First-principles data

SevenNet-l3i5 (machine-learned potential) predicts that orthorhombic CsLaZr2O6 [Amm2] (-2% uniaxial deformation along [010]) has a volume of 15 Å³ per atom.